Computed values

* a free-standing (001) film of 8 cation layers cut from polar orthorhombic (Pca21) ZrO2, polar axis c, with 2 × (O replaced by 2 F) on each face per 27 Å² cell, faces named by its polarization as cut: r²SCAN+rVV10 (remark: not checked against measurements; the film left that phase as it relaxed, and what it became depends on the search) spacing between cation layers 1 and 2 (counted from the polarization's positive face) 2.824 Å, spacing between cation layers 2 and 3 (counted from the polarization's positive face) 2.343 Å, spacing between cation layers 3 and 4 (counted from the polarization's positive face) 2.826 Å, spacing between cation layers 4 and 5 (counted from the polarization's positive face) 2.338 Å, spacing between cation layers 5 and 6 (counted from the polarization's positive face) 2.824 Å, spacing between cation layers 6 and 7 (counted from the polarization's positive face) 2.342 Å
* free-standing slab model of the (011) surface of polar orthorhombic Pmn2_1 HfO2 containing 2 cation layers, bare slab, face polarity assigned from the unrelaxed cut, indices in the 3.4 × 5.1 × 3.8 Å basis: r²SCAN+rVV10 (remark: not checked against measurements; the film left that phase as it relaxed, and what it became depends on the search) spacing between cation layers 1 and 2 (counted from the polarization's positive face) 3.161 Å
* a free-standing (001) film of 6 cation layers cut from polar orthorhombic (Pca21) Hf0.5Zr0.5O2, polar axis c, Hf and Zr in alternate planes, at +3% biaxial strain, bare, faces named by its polarization as cut: r²SCAN+rVV10 (remark: not checked against measurements; the film left that phase as it relaxed, and what it became depends on the search) spacing between cation layers 1 and 2 (counted from the polarization's positive face) 2.191 Å, spacing between cation layers 2 and 3 (counted from the polarization's positive face) 2.784 Å, spacing between cation layers 3 and 4 (counted from the polarization's positive face) 2.235 Å, spacing between cation layers 4 and 5 (counted from the polarization's positive face) 2.785 Å, spacing between cation layers 5 and 6 (counted from the polarization's positive face) 2.191 Å